r2SCAN+rVV10 run on PbSe(100) [Fm-3m] covered by Ni3Se2(10-11) [R32] (remark: this method failed a lab check: work of separation) finished: W_sep = 0.87 J/m2